Simulation summary

Q: What does r2SCAN+rVV10 give for the band of the Si-N stretch of N bonded to two C and Si (mixed with the N-C stretch of CH3 bonded to N; one mode per cell) at the reacting site after the step Hf(NEtMe)4 → Hf(NEtMe)3* + NEtMe* on bare Si(100), with buckled dimers (p(2×2)) (1.2 nm² cell) (remark: the product may have lower forms)?
A: The ⟨d⟩ of the stretching bonds is 1.742 Å, the longitudinal interatomic force constant (Cartesian IFC) of the bond is 18.8 eV/Å² and the share of the assigned vibration in the band is 47 %.

Q: What does GGA-PBEsol give for the band of the O-H stretch of hydrogen-bonded OH bonded to Si (the higher in wavenumber of 2 such; one mode per cell) at the reacting site before the step O-Mo(NMe2)3* → O-MoH(NMe2)2* + MeN=CH2 (earlier: Mo(NMe2)4 binds at O-H and loses NMe2 as HNMe2) on α-cristobalite SiO2(101) slab bearing 4.9 single silanols (≡Si-OH) per square nanometer of surface (computational cell 1.6 nm² in area)?
A: The ⟨d⟩ of the stretching bonds is 0.999 Å.

Task: estimate the GGA-PBEsol result for the band of the O-H stretch of hydrogen-bonded OH bonded to two Hf (2 modes per cell) at the reacting site before the step O-H* + MoF6 → O-MoF5* + HF on hydroxylated m-HfO2(-111) with 2.3 terminal and 2.3 bridging OH groups per nm² (computational cell 1.3 nm² in area) (remark: other bonds also changed, which the equation doesn't show).
Answer: ⟨d⟩ of the stretching bonds 1.029 Å

Task: estimate the r2SCAN+rVV10 result for the band of the antisymmetric C-H stretch of CH3 bonded to C (6 modes per cell) at the reacting site before the step O-H* + O-SiH2(NHtBu)* → (O)2SiH2* + tBuNH2 (earlier: SiH2(NHtBu)2 binds at O-H and loses NHtBu as tBuNH2) on amorphous InGaZnO4 with 6.9 OH per nm² (1.2 nm² cell) (remark: one small patch, and a learned potential made the glass).
Answer: ⟨d⟩ of the stretching bonds 1.094 Å and longitudinal interatomic force constant (Cartesian IFC) of the bond 29.6 eV/Å²